Computed values

TaCoRe in P3m1 by SCAN -> magnetic moment 0.72 μB/atom
Bi2Sb2SeTe5 in Cm by LDA -> formation energy -0.17 eV/atom
WSSe in P3m1 by PBE+D3(BJ) -> volume 18.6 Å³/atom
WMoSe3Te in P3m1 by GW (G0W0@PBE) (remark: doubtful) -> calculated band gap 1.00 eV
InGa3O6 in R3, under biaxial strain of +3% in the (0001) plane, other dimensions fixed by CHGNet 0.3.0 (machine-learned potential) -> energy relative to the unstrained cell 23.84 meV/atom, mean in-plane stress, positive in tension 11.22 GPa
LiMnF3 in R-3, under biaxial strain of -0.5% in the (11-20) plane by r²SCAN -> largest spin moment on one atom 4.595 μB, energy relative to the unstrained cell 0.294 meV/atom, mean in-plane stress, positive in tension -0.560 GPa
Al2InGaTeSe3, nanosheet, both in-plane lattice constants changed by +1% by LDA -> mean distance to the nearest neighbour 2.480 Å, height between the outermost atoms 5.071 Å, shortest distance from Ga to its first shell of neighbours 2.489 Å, longest distance from Ga to its first shell of neighbours 2.644 Å
Au in Fm-3m, under biaxial strain of +1.6% in the (001) plane by PET-OMAD-S (machine-learned potential) -> energy relative to the unstrained cell 1.402 meV/atom, mean in-plane stress, positive in tension 0.855 GPa